Simulation summary

Sb3Te (space group Cmcm)
functional: rev-vdW-DF2
calculated band gap: 0.00 eV

half-Heusler NbRuSb, gap: G0W0, wavelength: 589, thickness: 50
functional: r²SCAN with independent particles and G0W0's gap
variation of the optical absorption onset with polarisation: 0.00 eV
α at λ = 589 nm: 76.52 per μm
theoretical maximum solar cell efficiency for a film 50 nm thick: 4.76 %
independent-particle electronic dielectric constant: 20.38

BeCNb3 (space group Cmcm)
functional: DFT (r2SCAN)
defect-free London length λ_L calculated with r2SCAN, including the spin-orbit correction if any: 60 nm
ξ_0 (clean limit, r2SCAN + any SOC correction): 2311 nm
λ_ep⟨(ħω)²⟩ in r²SCAN, including any correction for spin–orbit coupling: 404 meV²
r2SCAN logarithmically averaged phonon energy ħω_log, with the spin-orbit coupling correction if any: 23.8 meV

Nb2O8Sr3 (space group R-3m), (10-11) face
functional: DFT (r2SCAN)
IP: 5.20 eV

MgZr2N3 (space group Pnma)
functional: DFT (r2SCAN)
magnetic moment: 0.00 μ_B/atom

beta-WB (space group Cmcm), (150) surface
functional: r²SCAN+rVV10
surface energy per unit area: 3.17 J/m2

MoN6Zr3 (space group Cmc21)
functional: DFT (r2SCAN)
calculated minimum vertical gap between the valence and conduction bands: 2.08 eV

AsPSiZn (space group I212121)
functional: ensemble Monte Carlo (on r²SCAN's valleys corrected by HSE06)
drift velocity of electrons in an electric field of 100 kV/cm: 1.09 10⁷ cm/s

Al8LiNi2 (space group P21/c)
functional: DFT (r2SCAN)
magnetic moment: 0.00 μ_B/atom

ordered CdSe0.8S0.2 (space group I-4)
functional: r²SCAN+rVV10
magnetic moment: 0.00 μ_B/atom

AsInSe (space group Pnma), temperature: 600, bands: hse06, doping: 19
functional: Boltzmann transport at a constant relaxation time (r²SCAN's bands fitted to HSE06's, with spin-orbit coupling)
CRTA Seebeck coefficient α at 600 K for 10¹⁹ cm⁻³ electron doping: -266 μV K⁻¹
transport effective mass at an electron density of 10¹⁹ cm⁻³ and 600 K: 0.21 m₀
N_v*K* for 10¹⁹ electrons/cm³ at T = 600 K: 2.4
maximum n-type power factor at 600 K (τ = 10 fs): 13.2 μW/(cm K²)
(S²σ)_max for electron doping along the highest-PF axis (CRTA, τ = 10 fs, T = 600 K): 26.6 μW/(cm K²)
n-type PF_best/PF_worst at 600 K and the optimal doping for the best axis: 7.2

O7Sc2Ti2 (space group C2/c)
functional: r²SCANh
mean atomic volume: 10.8 A^3/atom